Computed values

With B3LYP-D4/C-PCM with 12 explicit outer waters, we obtain for the monocation [Ni(H3SiO4)(H2O)5]⁺ in water solution (octahedral, triplet, ligand bound by 1 O, protonated at O ×3; ligand, in any protonation state: silicate) a ⟨r(Ni–O_lig)⟩ of 2.066 Å, a mean Ni–O(aqua) distance of 2.117 Å, a number of solute–H···OH₂ hydrogen bonds to the outer waters of 11 and a hydrogen-bond number NHB (donor: outer waters, acceptor: solute) of 5.
Calculations on the uncharged aqueous species [Ni(SO3)(H2O)5] (octahedral, triplet, ligand bound by 1 O; ligand, in any protonation state: sulfite) with B3LYP-D4/C-PCM with 12 explicit outer waters yield a ⟨r(Ni–O_lig)⟩ of 2.103 Å, a mean Ni–O(aqua) distance of 2.102 Å, a number of solute–H···OH₂ hydrogen bonds to the outer waters of 6 and a hydrogen-bond number NHB (donor: outer waters, acceptor: solute) of 6.